Computed values

Task: estimate the DFT (r2SCAN) result for Ag2GeS2Te in Cmc21.
Answer: computed lowest direct band-gap energy E_dir 0.785 eV

Task: estimate the DFT (PBEsol) result for Ni2Zr2TiHfSi6 in Cm.
Answer: lattice constant a 7.352 Å, b-axis lattice constant 7.316 Å, cell length c 7.047 Å, ρ_calc 6.297 g/cm3, mean nearest-neighbour (NN) spacing 2.562 Å and β (conventional cell) 104.8 degrees

Task: estimate the MACE-MPA-0 (machine-learned potential) result for GaTa4GeC2 in P-6m2.
Answer: ΔHf -0.53 eV per atom

Task: estimate the DFT (r2SCAN) result for PtNi in Pmma (pressure: 3 GPa).
Answer: maximum distance from Pt to its first-shell neighbors 2.756 Å and ΔV/V0 -1.290 %